First-principles data

When MgCoZn11 in C2/m is calculated with DFT (r2SCAN), the free-carrier plasma frequency is 3.97 eV, the rms band velocity at the Fermi level is 4.93 ×10⁵ m/s, the product of resistivity and mean free path is 17.0 ×10⁻¹⁶ Ω m², the minimum plasma frequency is 3.38 eV, the maximum plasma energy ħω_p is 4.26 eV and the product of bulk resistivity and mean free path (ρ_0λ) along the optimal axis is 15.1 ×10⁻¹⁶ Ω m².